Calculated properties

| Formula | Space group | Case | Method | Remark | Result |
|---|---|---|---|---|---|
| NiPt | Pm3̄m | - | r²SCAN | - | density of states within about 0.2 eV of the Fermi level 1.389 states/eV per atom; mean Fermi velocity 3.770 10⁵ m/s |
| FeB3N4 | P-6m2 | at 1 GPa | GFN1-xTB (tight binding) | - | density of states within about 0.2 eV of the Fermi level 0.139 states/eV per atom |
| Hf₂RhGa | Pmmm | with the lattice vectors of Ti₂RhGa | WC | - | density of states within about 0.2 eV of the Fermi level 0.696 states/eV per atom; mean Fermi velocity 4.429 10⁵ m/s |
| KHgAs | P63mc | on the lattice of KSnAs | PBE | doubtful | density of states within about 0.2 eV of the Fermi level 0.447 states/eV per atom |